| crystal | space group | method | remark | energy of formation [eV per atom] | measured |
|---|---|---|---|---|---|
| PbZn3SSe3 | Pmm2 | PBEsol | - | -0.53 | - |
| Cs2RbBi3Te2SSe3 | P1 | r²SCAN | - | -0.83 | - |
| Tl4SSe | C2/m | HSE06 | doubtful: it includes the strain energy of another functional's geometry | -0.37 | - |
| BaSiF6 | Fm-3m | r²SCAN+D4 | - | -3.77 | BaSiF6 (R-3m): formation enthalpy = -2952 kJ/mol |
| K2PtCl4 | P4/mmm | r²SCAN | - | -1.57 | formation enthalpy = -254.7 kcal/mol (298 K) |
| Cs3La3Te5S | Cm | TM | - | -1.59 | - |
| CaAu3B | P-6m2 | HSE06 | doubtful: it includes the strain energy of another functional's geometry | 0.01 | - |
| LiCd2InTe3Se | Cm | LAK | doubtful: it includes the strain energy of another functional's geometry | -0.75 | - |
| NbW2AlN4 | P3m1 | PET-OMat-S (machine-learned potential) | - | -0.54 | - |
| LaCu2Ga2 | I4/mmm | PBEsol | - | -0.45 | - |
| LaCu | R-3m | rSCAN | - | -0.12 | - |
| ZrRh2Ga | I4/mmm | PBEsol | - | -0.89 | - |
| InSbS3 | Cmc21 | r²SCAN+D3(BJ)-ATM | - | -0.55 | - |
| MoRhCu | Imm2 | LDA | - | -0.06 | - |
| HgTe | F-43m | AM05 | - | -0.21 | formation enthalpy = -7.6 kcal/mol, or -0.165 eV/atom (298 K) |
| YRhC2 | Amm2 | PET-MAD-S 1.6 (machine-learned potential) | - | -0.51 | - |
| TiZrSSe3 | P3m1 | SCAN | doubtful: it includes the strain energy of another functional's geometry | -1.28 | - |
| Sc3Se2S2 | C2/m | AM05 | doubtful: it includes the strain energy of another functional's geometry | -1.82 | - |
| In2AlGaN3Sb | Pm | PBEsol | - | -0.10 | - |
| Pt3S4Se2 | C2/m | MS-B86bl | doubtful: it includes the strain energy of another functional's geometry | -0.28 | - |
| Zr3NbPd8 | C2/m | PBEsol | - | -0.68 | - |
| CaPdAuAg | I-4m2 | rev-vdW-DF2 | doubtful: it includes the strain energy of another functional's geometry | -0.49 | - |
| La2AsSe | Pmmn | PBEsol | - | -1.83 | - |
| InAlPAs | R3m | MS-PBEl | - | -0.39 | - |
| Ti6AgSn | P-6m2 | MS1 | doubtful: it includes the strain energy of another functional's geometry | -0.17 | - |
| TiIr4Al5 | P4/mmm | MACE-MPA-0 (machine-learned potential) | - | -0.84 | - |
| YZrO2 | P4/mmm | r²SCAN | - | -2.71 | - |
| Cs4Au3Ag | Pmm2 | rev-vdW-DF2 | doubtful: it includes the strain energy of another functional's geometry | -0.25 | - |
| Cd2HgSeTe2 | C2 | PBEsol | - | -0.29 | - |
| SbSeCl | P21/m | rVV10 | - | -0.61 | - |
| Sr2NiCuSb2 | P-6m2 | HSE06 | - | -0.78 | - |
| ZrPtCu2 | Cmcm | PBEsol | - | -0.48 | - |